Computed values

sapphire (Al₂O₃), Va_Al-Ga_Al, charge -3, atom: O with 3 Al at 1.76 to 1.85 Å, 2.1 Å from the defect by HSE06 ΔSCF on r2SCAN geometries (remark: such values missed their lab check) → core-level O 1s binding-energy shift (relative to the perfect crystal) -2.02 eV
α-quartz SiO₂, Zr_Si-P_Si, charge +1, atom: O with 1 P at 1.51 Å and 1 Zr at 2.03 Å, 1.5 Å from the defect by HSE06 ΔSCF on r2SCAN geometries (remark: such values missed their lab check) → core-level O 1s binding-energy shift (relative to the perfect crystal) 1.53 eV